crystal & space group & case & functional & result & experimental value \\
\hline
cubic perovskite SrSnO₃ & - & under 5 GPa & DFT (PBE) & crystal density 6.298 g cm⁻³; mean nearest-neighbor separation 2.200 Å; average distance from the Sn site to its 6 nearest neighbors 2.031 Å & SrSnO3 (orthorhombic, Pnma) at ambient pressure: density 6.56 g/cm³ (powder, X-ray density) \\
Nb₆CN₂ & P-31m & ordering with P-31m symmetry, 33% of pairs unlike & DFT (PBEsol) & crystal density 8.271 g cm⁻³; mean nearest-neighbor separation 2.151 Å; unit cell dimension a 5.301 Å; c-axis lattice parameter 9.857 Å & - \\
CuO & P4₂/mmc & - & DFT (PBE) & crystal density 5.898 g cm⁻³; mean nearest-neighbor separation 1.958 Å; unit cell dimension a 2.949 Å; c-axis lattice parameter 5.151 Å; average distance from the Cu site to its 4 nearest neighbors 1.958 Å & CuO (monoclinic, C2/c): density 6.4 g/cm³ (298 K) \\
HfSiO4 & F-43m & -0.8% biaxial strain in the (001) plane & DFT (PBE) & crystal density 3.220 g cm⁻³; mean nearest-neighbor separation 1.682 Å; shortest Hf–X distance (X in the first shell) 1.934 Å; longest Hf–X distance (X = first-shell neighbor) 1.934 Å; (001) out-of-plane strain 1.224 % & unstrained HfSiO4 (hafnon, I41/amd): density 6.97 g/cm³ (calculated from X-ray cell, synthetic) \\
AgBiO₂ & P4mm & - & DFT (PBE) & crystal density 8.820 g cm⁻³; mean nearest-neighbor separation 2.288 Å; unit cell dimension a 4.086 Å; average distance from the Ag site to its 4 nearest neighbors 2.345 Å & - \\
Pb₃PtS₈ & R-3m & - & DFT (PBE) & crystal density 5.654 g cm⁻³; mean nearest-neighbor separation 2.533 Å; unit cell dimension a 7.773 Å; c-axis lattice parameter 18.07 Å; average distance from the Pb site to its 6 nearest neighbors 2.717 Å & - \\
GeSn4C5 & R3m & - & rev-vdW-DF2 & crystal density 5.926 g cm⁻³; mean nearest-neighbor separation 1.910 Å; unit cell dimension a 3.368 Å; c-axis lattice parameter 52.00 Å; average distance from the Sn site to its first coordination shell 2.249 Å & - \\
Sr₂Pb₂As₃Cl₃ & Cm & - & DFT (PBE) & crystal density 5.221 g cm⁻³; mean nearest-neighbor separation 2.898 Å; unit cell dimension a 15.76 Å; lattice constant b 4.404 Å; c-axis lattice parameter 9.299 Å; lattice angle β of the conventional cell 114.9 ° & - \\